Simulation summary

| Compound | Case | Theory | Remark | Energy of the substitutional Mn above the most stable state of Mn there [eV] | Energy of the pair of substitutional Mn and a vacancy on Cu sites above the most stable state of Mn there [eV] |
|---|---|---|---|---|---|
| Mn diffusion along the Σ3(111)[1-10] symmetric tilt GB in fcc Cu | - | RPBE | the same calculation in r2SCAN missed its lab check | 0.00 | 1.01 |
| Mn diffusion along the coincidence interface of Cu(111) with N-terminated TiN(111) | matched at 4:3 surface cells, rotated by 30°, TiN strained by -2.4% and -2.4% | RPBE | the same calculation in r2SCAN missed its lab check; an idealized interface | 0.00 | 0.05 |